{"compound": "bond cleavage in CH3CH2OH* to yield CH3CH2O* and H* on Ru(0001) with an acetylacetonate adlayer of 2.5 ligands nm⁻²", "system": "1.59 nm² cell, acac: acetylacetonate", "method": "rev-vdW-DF2", "remark": "this method missed its lab check on clean surfaces' barriers; the barrier may be too high, as the path starts above the reactants' lowest state; any barrier to entering the layer is left out", "transition-state energy referenced to the vapor-phase reactant [eV]": 0.05}
{"compound": "reaction Rh(EtCp)(chd)* → Rh(chd)* + (EtCp)* on Rh(111) precovered with 7.6 O per nm²", "system": "1.57 nm² cell, chd: 1,3-cyclohexadiene", "method": "rev-vdW-DF2", "remark": "this method missed its lab check on clean surfaces' barriers; the layer has a lower arrangement that the search missed; counts from the reactant's rearranged layer; the top may be too high, as its layer is in a higher form than the reactant's; the search may have missed a lower arrangement of the layer; any barrier to entering the layer is left out; DFT didn't follow the whole path", "transition-state energy referenced to the vapor-phase reactant [eV]": 0.03}
{"compound": "CH3OH* → CH2OH* + H* on Mo(321) already carrying 2.7 × 10¹⁴ CH2CHCH2/cm²", "system": "1.11 nm² surface supercell", "method": "RPBE//rev-vdW-DF2", "remark": "the layer rearranges into a higher form than its reference, and a lower one may exist; any barrier to entering the layer is left out", "transition-state energy referenced to the vapor-phase reactant [eV]": 1.13}
{"compound": "IrF6* → IrF5* + F* on Ir(211) precovered with 3.7 Si/nm²", "system": "1.09 nm² surface supercell", "method": "rev-vdW-DF2", "remark": "this method missed its lab check on clean surfaces' barriers; further bonds break past the saddle", "transition-state energy referenced to the vapor-phase reactant [eV]": -4.00}